DFT results

At the DFT-PBEsol level, a (111) superlattice of perovskite CaTiO3 and CaZrO3 (3 and 1 cation planes in turn, stress-free, space group P21/c, pseudocubic axes a ≤ b ≤ c, single domain at 0 K and fixed strain) (remark: the same calculation in r2SCAN+rVV10 missed its lab check; r2SCAN+rVV10 overestimates undoped CaTiO3's permittivity) shows a mean static permittivity of 167, a static permittivity normal to the layers of 135, a static permittivity along a of 153, a static permittivity along b of 173 and a static permittivity along c of 173.